Within vdW-DF3-opt1, RhGeO4 [Cmmm] is found to have a mean atomic volume of 10 Å3/atom.
tetragonal GaYO2S [P4mm, No. 99] was studied in WC, where its mean atomic volume equals 15 Å3/atom.